When Ni2Pt3Co3 [R3m, #160] is calculated with GGA-PBE, the electronic DOS in a window of about ±0.2 eV centered on the Fermi energy is 1.207 states/eV per atom, the spin polarization near E_F is -66.03 % and the maximum site-projected spin moment is 1.983 Bohr magnetons.